Computed values

r2SCAN0+SOC gives Hg7S3SeTe3 in R3m, rhombohedral (remark: doubtful: the k-mesh, or the interpolation on it, may be too coarse) a calculated band gap of 0.40 eV. HSE06 hybrid DFT predicts that Ga3Al2PAs4 in R3m, rhombohedral has a volume of 22.4 Å³/atom. HSE06 hybrid DFT predicts that Mg3ZnS4 in I-42m (on the lattice of Mg3ZnSe4) has a calculated smallest direct gap of 3.474 eV. DFT (PBEsol) gives AuBiOTe in P4/nmm, tetragonal (remark: without LO-TO splitting) a top optical phonon of 366 cm-1. DFT (PBEsol) predicts that K2MoOF5 in I4mm, tetragonal (remark: doubtful: two programs disagree under PBEsol) has a hole mass (harmonic mean over directions) of 7.551 m_e. DFT (PBEsol) gives Na2AgNbO4 in I-42m, tetragonal a mean electron mass of 0.64 m_e. LC-ωPBE+SOC predicts that TlAsSe2 in R3m has a calculated smallest direct gap of 4.934 eV. DFT (PBEsol) predicts that NaLa2TaS5O in P1 has a volume of 21.7 Å³/atom. DFT (PBEsol) gives Ta10VMo in I4/mmm, tetragonal a volume of 17.1 Å³/atom. TM predicts that YZrP2 in R-3m, rhombohedral has a volume of 20.0 Å³/atom. PET-OMAD-S (machine-learned potential) predicts that Ga4BP4Sb in R3m, rhombohedral has a volume of 19.7 Å³/atom. DFT (PBEsol) predicts that Ba2CaSe3 in P-3m1, trigonal has an elastic Debye temperature of 237.1 K.